DFT results

Task: estimate the r2SCAN result for LaCuO3 (space group R-3c).
Answer: average Bader charge of La 2.17 e, average Bader charge of Cu 1.41 e and average Bader charge of O -1.19 e